Within rev-vdW-DF2, F migration toward the interior of rhodium at its stepped (211) surface (F coverage 5.6 nm⁻² (4 per cell), least strongly bound atom, lowest-energy subsurface site at depth ≤ 2.15 Å → lowest-energy site at depth 2.15–4.3 Å, others stay on the surface) (remark: not checked against measurements; metastable, as a structure with a displaced host atom lies lower; the saddle leads to a state with a displaced host atom; not the effective barrier, as the route passes a lower minimum that would trap the atom) is found to have an energy of the saddle point relative to the starting site (without zero-point energy) of 0.67 eV.

Within HSE06+D3(BJ)//r2SCAN+rVV10, a 4-atom Pt nanocluster on a bare rutile TiO₂(110) support (non-reacted adsorption configuration) (remark: the same calculation in r2SCAN+rVV10 missed its lab check; depends on the slab's thickness) is found to have an energy of the heaped or upright form less the flat-lying form of -0.08 eV.

Within rev-vdW-DF2 with spin-orbit coupling, a bilayer of boron phosphide on MoSSe (S-Mo-Se from the bottom) in AbA Cb stacking (stacking listed bottom to top, anions in uppercase, layers strained to a common in-plane lattice constant) (remark: not checked against measurements) is found to have a calculated band gap of 0.64 eV.

Within HSE06 on r2SCAN geometries, the 48 In atoms in amorphous oxide of In and Zn in the atomic ratio 2:1 (non-defective cell, melt-quench realization 4) (remark: such values missed their lab check, which had only other elements; a learned potential made the glass) is found to have a mean size of the quadrupole coupling C_Q of ¹¹⁵In (over all) of 213 MHz, a mean size of the quadrupole coupling C_Q of ¹¹⁵In (over the 25 bonded to 5 O) of 236 MHz and a mean size of the quadrupole coupling C_Q of ¹¹⁵In (over the 20 bonded to 6 O) of 184 MHz.

Within ωB97X-D3(BJ), the transition state of the gas-phase protolysis SiHCl3 + HBr → SiBrCl3 + H2 (singlet path) is found to have a Si-H distance (breaking bond) of 1.66 Å, a Si-H Mayer bond order (breaking bond) of 0.46, a H-Br distance (breaking bond) of 1.81 Å, a H-Br Mayer bond order (breaking bond) of 0.30, a Si-Br distance (forming bond) of 2.60 Å and a Si-Br Mayer bond order (forming bond) of 0.66.

Within HSE06 ΔSCF on r2SCAN+rVV10 geometries, a W atom (in F4W; bonded to 4 F, and to 2 O of the surface) of the adsorbed product of the step WF5* → WF4* + F* (earlier: WF6 dissociates at its bond to F) on bare m-ZrO₂(1̄11) surface (coverage = 0.75/nm2) (remark: its lab check passed, but had no case like this; its calibration, in a metal, may not carry over; the product may have lower forms; less sure, as electrons probably drifted into a level that the hole pulls down; less sure for a transition metal in a compound) is found to have a core-level W 4f7/2 binding energy (from the vacuum level of the adsorbate-free surface, calibrated to one measured line) of 42.02 eV.

Within r2SCAN+rVV10, a surface N atom (bonded to 3 Si; 2.0 Å below the adsorbate-free surface's top heavy atom) beside reacted BCl3 (split into BCl2 (on N) and Cl (on Si)) on adsorbate-free β-Si₃N₄(101̄0) (coverage = 0.76/nm2) (remark: other products may be lower) is found to have a shortest bond length N-Si of 1.74 Å and a longest bond length N-Si of 1.77 Å.

Within PBEsol on r2SCAN geometries, substitutional lithium on an iridium site in a-Ir₄₅Ta₅₅ (site-averaged) (remark: the same calculation in r2SCAN missed its lab check; a learned potential made the glass; only 1 site gave a value; sites were chosen for an easy hop of the host's atom) is found to have an activation energy of the vacancy hop relative to Ir's own (barrier difference less binding) of 0.07 eV.

Within DFT (r2SCAN), an O atom (bonded to 4 In; 2.76 Å from the defect) at an O vacancy with one H 6.8 Å away (charge +1; as H on metal; the missing O was bonded to 2 In, 1 Ga and 1 Zn; the metals nearest to the vacant site are Zn at 1.9 Å, In at 1.9 Å, Ga at 2.3 Å, In at 2.5 Å and In at 3.4 Å) in amorphous multicomponent oxide with In, Ga and Zn cations in a mole ratio of 3:2:1 (remark: such values missed their lab check; a learned potential made the glass; includes a lasting rearrangement of the glass) is found to have a quadrupole coupling C_Q of ¹⁷O of 2.32 MHz and a field-gradient asymmetry η of 0.80.

Within RPBE-D3//r2SCAN+rVV10, Ta(NMe2)5 adsorbed on bare Cu2O(111) (coverage 0.81 per nm², intact) (remark: not checked against measurements) is found to have an adsorption energy (negative if bound) of -2.61 eV.

An O atom (bonded to 2 Ga and 1 Zn at 1.84 to 2.14 Å) in amorphous In-Ga-Zn oxide (In:Ga:Zn = 1:2:1) (defect-free, quenched sample 6) was studied in DFT (r2SCAN) (remark: such values missed their lab check; a learned potential made the glass; the sign means little, as η is near 1), where its quadrupole coupling C_Q of ¹⁷O equals -4.62 MHz and its field-gradient asymmetry η equals 0.90.

the reaction RuCl4* → RuCl3* + Cl* on Al/Ru-terminated RuAl(110) was studied in harmonic transition-state theory on optB88-vdW//rev-vdW-DF2 (remark: the same calculation in rev-vdW-DF2 missed its lab check on barriers; it probably has a faster way to split), where its log10 of the forward rate constant in s⁻¹ (200 °C) equals 7.7, its log10 of the forward rate constant in s⁻¹ (300 °C) equals 8.6, its log10 of the forward rate constant in s⁻¹ (400 °C) equals 9.3, its log10 of the backward rate constant in s⁻¹ (300 °C, per site at unit coverages) equals 11.2 and its log10 of the reaction probability per collision from the gas (300 °C) equals 0.0.

Within DFT (r2SCAN), Sn_Zn in ordered ZnSe₀.₂₅S₀.₇₅ in P4̄3m (alloy with ordered site occupancies) is found to have a distance from the Sn atom to its nearest neighbour, S (charge +2) of 2.41 Å and a displacement of the Sn atom from the lattice site (charge +2) of 0.04 Å.

Within RPBE ΔSCF on r2SCAN+rVV10 geometries, a C atom (in C5H4; bonded to H and 2 C, and to W of the surface; one of 2 alike) of the adsorbed product of the step C5H5* → C5H4* + H* (earlier: Cp is adsorbed alone) on pristine tungsten (110) substrate (coverage = 0.88/nm2) (remark: not checked against measurements; the product may have lower forms) is found to have a core-level C 1s binding-energy shift (relative to C bonded to H and 2 C in gaseous CpH, C-C 1.35 to 1.46 Å, after adding the adsorbate-free surface's work function) of -0.85 eV.

Within DFT (r2SCAN), Te on As's site next to a vacancy of As in zinc-blende GaAs in F-43m (net spin 1 μB at charge +1 and 0 μB at charge 0) (remark: one charge is never the lowest (negative U); such values missed their lab check) is found to have a relaxation energy (charge 0, from the geometry of charge +1) of 0.41 eV.

Within optB88-vdW//rev-vdW-DF2, the Langmuir–Hinshelwood step N₂H₄* + O* → NH₂NH* + OH* on the (0001) surface of Ru precovered with 5.9 O per nm² (lateral cell area: 1.02 nm²) (remark: the same calculation in rev-vdW-DF2 missed its lab check on clean surfaces' barriers) is found to have an activation barrier from the separately adsorbed reactants of 0.41 eV.